r²SCAN gives ZnSbF₅ in P2₁/c, no. 14 a splitting of the top two valence bands of 0.00 eV.

r²SCAN predicts that VFeRhPd in P4mm, no. 99 has a minimum iron–rhodium bond distance d_min of 2.58 Å, a minimum vanadium–rhodium bond distance d_min of 2.65 Å and a minimum iron–palladium bond distance d_min of 2.67 Å.

r²SCAN gives Hf₄NSe₅ in C2/m, no. 12 an average atomic basin volume of hafnium from Bader analysis of 13.2 Å^3, an average atomic basin volume of nitrogen from Bader analysis of 13.9 Å^3 and an average atomic basin volume of selenium from Bader analysis of 27.8 Å^3.

r²SCAN predicts that Ni₅Ga₂Al in Cmmm, no. 65 has a bare conduction-electron plasma energy Ep of 4.19 eV, a smallest principal Drude plasma energy ħω_p of 3.40 eV, a lowest plasmon energy of 18.36 eV, a LSPR quality factor −ε′/ε″ (λ = 633 nm) of 0.59, a solar absorptance αs (opaque) of 38 % and a visible light transmission (VLT) through a 10 nm film of 30 %.

r²SCAN predicts that SmHS in P-6m2, no. 187 has an E_form of -1.78 eV atom⁻¹.

r²SCAN+rVV10 gives Ba₂ZrTe₂S₂ in I4/mmm, no. 139 a splitting of the top two valence bands of 0.09 eV.

r²SCAN+U predicts that RbCu₂(SO₄)₂(OH)·H₂O in Cm, no. 8 has a highest spin moment in any atom-centred sphere of 0.75 μ_B, an average spin splitting in the highest 1 eV of occupied states of 0.040 eV, an average spin splitting in the lowest 1 eV of unoccupied states of 0.008 eV and a relative energy of the lowest-lying non-altermagnetic spin structure (lowest altermagnet taken as zero) of 0.0 meV per magnetic atom.

r²SCAN predicts that Mn2Ni9Zn in P4/mmm has a bulk modulus K of 190 GPa.

r²SCAN gives Cu2In2O5 in P2/c an E_form of -1.35 eV atom⁻¹.

r²SCAN gives Ti₆Sn₂N in Fm-3m, no. 225 a bandgap calculated with spin–orbit coupling (SOC) of 0.00 eV.

r²SCAN+rVV10 predicts that CsRbNaAs in P-3m1, no. 164 has an occupation n_4p per As atom of 4.8 and a band center ε_4p − E_VBM of occupied As states of -0.36 eV.

r²SCAN predicts that Nb₆VFe in I4/mmm, no. 139 has a product of resistivity and electron mean free path along the least favourable axis of 21.4 ×10⁻¹⁶ Ω m².